Task: estimate the DFT (LDA) result for Pd3In (space group P63/mmc).
Answer: electronic density of states near the Fermi level (within about 0.2 eV) 0.786 states/eV per atom

Q: What does r2SCAN+D3(BJ) give for a free-standing 2D crystal of Ti3Se2 (space group I4/mmm) (2-layer slab)?
A: The electronic density of states near the Fermi level (within about 0.2 eV) is 0.418 states/eV per atom.

Task: estimate the r2SCAN+D3(BJ) result for InAl2NAs2 (space group Cm).
Answer: electronic density of states near the Fermi level (within about 0.2 eV) 0.038 states/eV per atom

Task: estimate the DFT (PBEsol) result for a (110) surface slab of MgScZr2 (approximately 9 Å thick).
Answer: electronic density of states near the Fermi level (within about 0.2 eV) 1.445 states/eV per atom

Task: estimate the OFR2 result for the (100) face of MoRuGe4 (space group P21/m) (6.3-Å-thick slab).
Answer: electronic density of states near the Fermi level (within about 0.2 eV) 0.672 states/eV per atom

Q: What does TM give for the (11-20) surface of BaPdAs (space group P-6m2) (8.6 Å film)?
A: The electronic density of states near the Fermi level (within about 0.2 eV) is 0.751 states/eV per atom.

Task: estimate the hybrid DFT (HSE06) result for the (100) face of Ca2Ir2In (space group P4/mbm) (6.9-Å-thick slab).
Answer: electronic density of states near the Fermi level (within about 0.2 eV) 0.454 states/eV per atom

Task: estimate the vdW-DF3-opt2 result for Ba8La (space group I4/mmm).
Answer: electronic density of states near the Fermi level (within about 0.2 eV) 1.784 states/eV per atom